Calculated properties

a-Si–B–Mg–O–N (18.9 at.% Si, 10.6 at.% B, 9.8 at.% Mg, 54.5 at.% O and 6.1 at.% N) by r2SCAN with HSE06's shift (remark: a learned potential made the glass) -> calculated Tauc gap 6.27 eV, refractive index at 633 nm 1.565
a-Ta–Ti–La–Nb–O (15.5 at.% Ta, 7.4 at.% Ti, 4.6 at.% La, 3.4 at.% Nb and 69 at.% O) by r2SCAN with HSE06's shift (remark: a learned potential made the glass) -> calculated Tauc gap 4.33 eV, refractive index at 633 nm 2.156
a-Hf–La–Al–O–N (17.9 at.% Hf, 12.1 at.% La, 11.6 at.% Al, 32.7 at.% O and 25.7 at.% N) by r2SCAN with HSE06's shift (remark: a learned potential made the glass) -> calculated Tauc gap 3.68 eV, refractive index at 633 nm 2.240
a-Si–Al–Y–O (19.8 at.% Si, 10.1 at.% Al, 6.1 at.% Y and 64 at.% O) by r2SCAN with HSE06's shift (remark: a learned potential made the glass) -> calculated Tauc gap 6.48 eV, refractive index at 633 nm 1.616
amorphous Ge15P15Se35Te35 by r2SCAN with HSE06's shift (remark: a learned potential made the glass; this method failed a lab check: Tauc gap, between like materials) -> calculated Tauc gap 1.03 eV
a-Si–B–O–N (30.8 at.% Si, 10.3 at.% B, 22.4 at.% O and 36.5 at.% N) by r2SCAN with HSE06's shift (remark: a learned potential made the glass) -> calculated Tauc gap 4.86 eV, refractive index at 633 nm 1.797
amorphous Ge36As6Se49S9 by r2SCAN with HSE06's shift (remark: a learned potential made the glass; this method failed a lab check: Tauc gap, between like materials) -> calculated Tauc gap 1.41 eV
a-Si–La–Ti–O (17.4 at.% Si, 8.7 at.% La, 8.7 at.% Ti and 65.2 at.% O) by r2SCAN with HSE06's shift (remark: a learned potential made the glass) -> calculated Tauc gap 4.35 eV, refractive index at 633 nm 1.840
a-GeSe (atomic ratio Ge:Se = 31:69) by r2SCAN with HSE06's shift (remark: a learned potential made the glass; this method failed a lab check: Tauc gap, between like materials) -> calculated Tauc gap 1.56 eV
amorphous Al72Si18Ca10 oxide by r2SCAN with HSE06's shift (remark: a learned potential made the glass) -> calculated Tauc gap 5.98 eV, refractive index at 633 nm 1.637
a-GeSbSe (atomic ratio Ge:Sb:Se = 23:21:56) by r2SCAN with HSE06's shift (remark: a learned potential made the glass; this method failed a lab check: Tauc gap, between like materials) -> calculated Tauc gap 1.15 eV
a-Zn–In–W–O (20.5 at.% Zn, 11 at.% In, 7.9 at.% W and 60.6 at.% O) by r2SCAN with HSE06's shift (remark: a learned potential made the glass) -> calculated Tauc gap 3.25 eV, refractive index at 633 nm 2.073
a-GeSiTe (atomic ratio Ge:Si:Te = 21:39:40) by r2SCAN with HSE06's shift (remark: a learned potential made the glass; this method failed a lab check: Tauc gap, between like materials) -> calculated Tauc gap 0.710 eV
a-La–Ti–Nb–O (17.4 at.% La, 9.1 at.% Ti, 8.4 at.% Nb and 65.2 at.% O) by r2SCAN with HSE06's shift (remark: a learned potential made the glass) -> calculated Tauc gap 4.46 eV, refractive index at 633 nm 2.133
a-AsSbTeSe (atomic ratio As:Sb:Te:Se = 20:8:42:30) by r2SCAN with HSE06's shift (remark: a learned potential made the glass; this method failed a lab check: Tauc gap, between like materials) -> calculated Tauc gap 0.682 eV
a-GeSbSeS (atomic ratio Ge:Sb:Se:S = 16:9:45:30) by r2SCAN with HSE06's shift (remark: a learned potential made the glass; this method failed a lab check: Tauc gap, between like materials) -> calculated Tauc gap 1.83 eV
a-Si–B–P–O (21.7 at.% Si, 6 at.% B, 5.7 at.% P and 66.6 at.% O) by r2SCAN with HSE06's shift (remark: a learned potential made the glass) -> calculated Tauc gap 7.83 eV, refractive index at 633 nm 1.469
a-La–Ti–O (18.2 at.% La, 18.2 at.% Ti and 63.6 at.% O) by r2SCAN with HSE06's shift (remark: a learned potential made the glass) -> calculated Tauc gap 4.60 eV, refractive index at 633 nm 2.149
amorphous Hf50Si23Lu16Al11 oxide by r2SCAN with HSE06's shift (remark: a learned potential made the glass) -> calculated Tauc gap 5.73 eV, refractive index at 633 nm 1.881
a-Si–B–Li–O (18.6 at.% Si, 16.4 at.% B, 2.2 at.% Li and 62.8 at.% O) by r2SCAN with HSE06's shift (remark: a learned potential made the glass) -> calculated Tauc gap 8.01 eV, refractive index at 633 nm 1.457
a-Si–Al–O–N (25.8 at.% Si, 13.3 at.% Al, 39.6 at.% O and 21.3 at.% N) by r2SCAN with HSE06's shift (remark: a learned potential made the glass) -> calculated Tauc gap 5.42 eV, refractive index at 633 nm 1.728
a-Ge3Se3S4 by r2SCAN with HSE06's shift (remark: a learned potential made the glass; this method failed a lab check: Tauc gap, between like materials) -> calculated Tauc gap 2.12 eV
amorphous Si65K16Ge10Mg9 oxide by r2SCAN with HSE06's shift (remark: a learned potential made the glass) -> calculated Tauc gap 5.67 eV, refractive index at 633 nm 1.506
amorphous Ta34Bi25Ti25Zr16 oxide by r2SCAN with HSE06's shift (remark: a learned potential made the glass) -> calculated Tauc gap 4.03 eV, refractive index at 633 nm 2.276
a-GeSiTeSe (atomic ratio Ge:Si:Te:Se = 5:20:45:30) by r2SCAN with HSE06's shift (remark: a learned potential made the glass; this method failed a lab check: Tauc gap, between like materials) -> calculated Tauc gap 0.987 eV
a-SbTeS (atomic ratio Sb:Te:S = 40:12:48) by r2SCAN with HSE06's shift (remark: a learned potential made the glass; this method failed a lab check: Tauc gap, between like materials) -> calculated Tauc gap 1.35 eV
a-SiTeS (atomic ratio Si:Te:S = 19:50:31) by r2SCAN with HSE06's shift (remark: a learned potential made the glass; this method failed a lab check: Tauc gap, between like materials) -> calculated Tauc gap 0.920 eV
amorphous Si84B16 oxynitride with 76% N by r2SCAN with HSE06's shift (remark: a learned potential made the glass) -> calculated Tauc gap 4.62 eV, refractive index at 633 nm 1.891
a-Zn–W–Ge–Si–O (23.1 at.% Zn, 7.7 at.% W, 4.2 at.% Ge, 3.5 at.% Si and 61.5 at.% O) by r2SCAN with HSE06's shift (remark: a learned potential made the glass) -> calculated Tauc gap 3.84 eV, refractive index at 633 nm 1.917
a-B–Si–Al–O–N (20.4 at.% B, 15.9 at.% Si, 4.5 at.% Al, 39 at.% O and 20.1 at.% N) by r2SCAN with HSE06's shift (remark: a learned potential made the glass) -> calculated Tauc gap 5.54 eV, refractive index at 633 nm 1.643
a-Zn–Ge–W–O (20.6 at.% Zn, 11.5 at.% Ge, 6.1 at.% W and 61.8 at.% O) by r2SCAN with HSE06's shift (remark: a learned potential made the glass) -> calculated Tauc gap 3.71 eV, refractive index at 633 nm 1.910
a-GeTeSe (atomic ratio Ge:Te:Se = 17:63:20) by r2SCAN with HSE06's shift (remark: a learned potential made the glass; this method failed a lab check: Tauc gap, between like materials) -> calculated Tauc gap 0.709 eV